DFT results

| Crystal | Symmetry | Functional | Remark | Result |
|---|---|---|---|---|
| zinc gold aluminum oxide ZnAuAlO4 | R3m | PBEsol | - | D(E) averaged from about 0.2 eV below to about 0.2 eV above E_F 0.309 states/eV per atom |
| BaPbTiSnO6 | P4/nmm | PBE | doubtful | effective mass of electrons 0.47 m0 |